crystal; space group; case; functional; remark; result; experiment
AlGa2N2Sb; P3m1; -; r2SCAN; without LO-TO splitting; highest Γ-point phonon frequency 684 cm^-1; -
V3Ge2Sn; Imm2; -; r2SCAN+SOC; doubtful; magnetization M 0.64 Bohr magnetons per atom; -
RuMnP4; P2/m; fixed MnRuAs4 cell; r2SCAN; doubtful; lowest optical phonon frequency at Γ (imaginary shown as negative) 144.8 cm^-1; -
ZrHfSe2Te2; C2/m; -2.4% (100) biaxial strain; rVV10; without LO-TO splitting; highest Γ-point phonon frequency 224 cm^-1; -
Ag2CS3; P21/m; -; r2SCAN+D3(BJ); -; "unit-cell parameter a 3.875 Å; lattice parameter b 11.23 Å; cell parameter along the c axis 5.562 Å; D_calc 4.489 g/cm^3; mean NN distance 1.943 Å; lattice parameter β (conventional cell) 98.09 degrees"; -
Li2HgGeS2Te2; Fmm2; -; WC; -; cell volume per atom 25.1 Å³/atom; -
Zn3S2Te; I-4m2; +2.4% biaxial strain in the (001) plane; PBEsol; -; calculated band gap 1.18 eV; -
BiFrBr6; R-3; -; r2SCAN+rVV10; -; cell volume per atom 35.1 Å³/atom; -
Ti2Hf2O; P4/mmm; uniaxially strained by +1% along [110]; r2SCAN; -; "unit-cell parameter a 4.277 Å; cell parameter along the c axis 4.423 Å; D_calc 9.620 g/cm^3; mean NN distance 2.327 Å; minimum first-shell distance around Ti 2.139 Å; longest center-to-vertex distance in the Ti coordination polyhedron 2.139 Å"; -
Y3Sc2GaN6; C2/m; -; r2SCAN+SOC; doubtful: it includes the strain energy of another functional's geometry; ΔEf -1.63 eV atom⁻¹; -
Cu3Te2; R32; -; revTPSS; -; calculated band gap 0.00 eV; -
PtFeSrP2; I-4m2; -; HSE06; -; cell volume per atom 17.6 Å³/atom; -
chalcopyrite CuBSe2; -; -; PBEsol; -; ΔEf -0.13 eV atom⁻¹; -
MoWSe4; R3m; -; rVV10; -; lowest optical phonon frequency at Γ (imaginary shown as negative) 22.30 cm^-1; -
Ba3GeO; Imma; -; PBEsol; -; lowest optical phonon frequency at Γ (imaginary shown as negative) 14.80 cm^-1; -
NiBaO2; Cmcm; strained +3.6% in shear between [001] and [010]; TPSSh; -; "calculated direct gap Eg,dir 1.786 eV; energy relative to the unstrained structure 1.472 meV/atom; shear stress τ 0.834 GPa"; -
Ga3InNAs3; Amm2; -; LDA; -; calculated band gap 0.00 eV; -
Rb4SSe; R-3m; -; PBEsol; doubtful; mh* (harmonic average over directions) 2.606 mₑ; -
VNbTiN3; Cm; -; r2SCAN+SOC; -; ΔEf -1.38 eV atom⁻¹; -
SnTi3; Pm-3m; +1.6% (001) biaxial strain; BEEF-vdW; without LO-TO splitting; highest Γ-point phonon frequency 257 cm^-1; -
TlInSe2O6F2; Pm; -; N12; -; mh* (harmonic average over directions) 1.542 mₑ; -
Au2Nb; P6/mmm; under an applied pressure of 12 GPa; PBEsol+DMFT; -; "largest long-lived d-shell local moment in the paramagnetic state 0.070 Bohr magnetons; largest unscreened (instantaneous) d-shell local moment 1.759 Bohr magnetons; ratio of the quasiparticle effective mass to the band mass 1.102"; -
Al2GaBP4; P3m1; +0.5% (0001) biaxial strain; optPBE-vdW; -; "energy relative to the unstrained structure 0.558 meV/atom; half-trace of the in-plane stress tensor (compression negative) 0.966 GPa"; -
Al5P4Sb; R3m; -; PBEsol; -; ΔEf -0.44 eV atom⁻¹; -
Al6AsN5; P31m; -; PBEsol; -; "modulus of rigidity (Hill average) 93.14 GPa; isotropic Young's modulus in the Voigt–Reuss–Hill (VRH) scheme 235.4 GPa; highest phonon frequency at q = 0 for the cell used in the calculation 711.6 cm^-1; alloy formation enthalpy from the P63mc parent compounds AlN and AlAs 153.0 meV/atom; Voigt-Reuss-Hill Poisson ratio ν_VRH 0.264; aggregate compressional wave velocity VP 9.033 km s⁻¹"; -
Ga4Mo2Ti5Hf; C2/m; under biaxial strain of +2.4% in the (001) plane, other dimensions fixed; PET-OMAD-S (machine-learned potential); -; lowest optical phonon frequency at Γ (imaginary shown as negative) 61.83 cm^-1; -
scheelite-type WSrO4; -; uniaxially strained by -0.8% along [110]; PBEsol; -; static relative permittivity 9.5; unstrained WSrO4 (scheelite, I41/a): static permittivity = 8.1 (ceramic, at microwave frequency)
CuMoO4-III; P-1; -1.5% biaxial strain in the (010) plane; r2SCAN; not the ground state; lowest optical phonon frequency at Γ (imaginary shown as negative) 111.2 cm^-1; -
NiRu2W; P4/mmm; -; PBEsol+DMFT; -; "largest long-lived d-shell local moment in the paramagnetic state 0.068 Bohr magnetons; largest unscreened (instantaneous) d-shell local moment 1.528 Bohr magnetons; ratio of the quasiparticle effective mass to the band mass 1.208"; -
NbTa4VC6; P-3m1; -; LDA; doubtful: it includes the strain energy of another functional's geometry; ΔEf -0.63 eV atom⁻¹; -
K4ZnSb2; R-3m; -; r2SCAN+SOC; -; mh* (harmonic average over directions) 1.821 mₑ; -
Zn8Hg; I4/mmm; -; LDA; -; cell volume per atom 14.6 Å³/atom; -